Formula  Case  Method  Remark  Energy relative to the bulk rutile (P42/mnm) phase and free H2O at 0 K [meV per cation]  Energy of the crystal that it was cut from relative to the bulk rutile (P42/mnm) phase [meV per cation]
a free-standing (010) film of 6 cation layers cut from brookite (Pbca) TiO2  indexed on a 9.2 × 5.4 × 5.1 Å cell, with 5 H2O taken up on each face per 47 Å² cell  PBEsol on r²SCAN+rVV10 geometries  not checked against measurements; these methods wrongly put other TiO2 phases below rutile  -204.6  -41.9